Calculated properties

Task: estimate the hybrid DFT (HSE06) result for Zn5Al18O32 (space group R3m).
Answer: computed band gap E_g 5.99 eV

Q: What does DFT (r2SCAN) give for a neutral vacant O site in PbCdTeO₆ (space group #150)?
A: The vacancy-induced change in total magnetic moment is 0.00 Bohr magnetons.